Computed values

formula  symmetry  system  method  remark  result
CaLiN  P42/mmc, no. 131  neutral vacant Ca site (VCa), 24-atom simulation cell  GGA-PBEsol  doubtful  M_tot per cell 2 μB
tausonite (TiSrO3)  -  Y-on-Ti substitution (YTi), on 1 of 8 sublattice sites  PBE0  doubtful  M_tot per cell 0.500 μB; maximum local spin moment 0.046 μB
YSc2InN4  Imma  Hg substituting for In, 1 in 4  GGA-PBEsol  doubtful: the moment doesn't fit the electron count, so bands are partly filled on this k-mesh  M_tot per cell 0.883 μB; maximum local spin moment 0.095 μB
Al7NAs6  R3, no. 146  Mg-on-Al substitution (MgAl) (site 1 of 3), on 1 of 21 sublattice sites  mBJ  doubtful: the moment doesn't fit the electron count, so bands are partly filled on this k-mesh  M_tot per cell 0.873 μB; maximum local spin moment 0.062 μB
B3 BeSe  -  I-on-Se substitution (ISe), 6.25% I doping  r²SCAN  doubtful  M_tot per cell 0.111 μB; maximum local spin moment 0.004 μB
dolerophanite (Cu2SO5)  -  Bi-on-Cu substitution (BiCu) (4-fold site), 12.5% Bi doping  r²SCAN  -  M_tot per cell 6 μB; maximum local spin moment 0.691 μB
LuHCl  -  C-on-H substitution (CH) in a sheet, on 1 of 8 sublattice sites  GGA-PBEsol  -  M_tot per cell 1 μB; maximum local spin moment 0.185 μB
B-Nb2O5  -  Al-on-Nb substitution (AlNb), on 1 of 8 sublattice sites  r²SCAN  -  M_tot per cell 2 μB; maximum local spin moment 0.787 μB
Bi2S3O12  C2/c, no. 15  Br-on-O substitution (BrO) (site 1 of 6), on 1 of 24 sublattice sites  r²SCAN  -  M_tot per cell 1 μB; maximum local spin moment 0.336 μB
In7P2As4Sb  R3m, no. 160  neutral vacant In site (VIn) (site 1 of 7), 42-atom simulation cell  r2SCAN+D4  doubtful: the moment doesn't fit the electron count, so bands are partly filled on this k-mesh  M_tot per cell 1.802 μB; maximum local spin moment 0.373 μB
Cd2MgS3  Cm, no. 8  neutral vacant Cd site (VCd) (site 4 of 4), 36-atom simulation cell  rSCAN  -  M_tot per cell 2 μB; maximum local spin moment 0.234 μB
wurtzite InN  -  Fe-on-In substitution (FeIn), on 1 of 18 sublattice sites  WC  -  M_tot per cell 4.926 μB; maximum local spin moment 3.731 μB
TaAlPb2O6  R-3, no. 148  Ge-on-Al substitution (GeAl), on 1 of 4 sublattice sites  r²SCAN  doubtful: the moment doesn't fit the electron count, so bands are partly filled on this k-mesh  M_tot per cell 0.778 μB; maximum local spin moment 0.072 μB
Mg3Pb4S3Se4  Cm  As substituting for Se (site 4 of 4), 1 in 12  r²SCAN  doubtful: the moment doesn't fit the electron count, so bands are partly filled on this k-mesh  M_tot per cell 0.556 μB; maximum local spin moment 0.126 μB
ScInGaN3  P3m1  neutral Ga vacancy (site 1 of 2), 36-atom cell  r2SCAN-L  -  M_tot per cell 3 μB; maximum local spin moment 0.541 μB
ilmenite-type NbLiO3  -  Sn-on-Li substitution (SnLi), on 1 of 8 sublattice sites  PBEsol+SOC  -  M_tot per cell 0.994 μB; maximum local spin moment 0.432 μB; magnitude of the largest atomic orbital magnetic moment 0.003 μB